sodium silver fluoride Na2AgF3 in Immm by PET-MAD-S 1.6 (machine-learned potential) => modulus of rigidity (Hill average) 20.88 GPa, Young's modulus E in the Hill approximation 55.72 GPa, Poisson's ratio (Voigt–Reuss–Hill average) 0.334, polycrystalline P-wave velocity 4.358 km s⁻¹, polycrystalline shear wave velocity 2.175 km s⁻¹, θ_D^el 307.2 K
intermetallic ScTiRuFe in F-43m by MACE-MPA-0 (machine-learned potential) => modulus of rigidity (Hill average) 71.80 GPa, Young's modulus E in the Hill approximation 187.2 GPa, C11 317.0 GPa, C12 80.06 GPa, C44 50.73 GPa, Poisson's ratio (Voigt–Reuss–Hill average) 0.304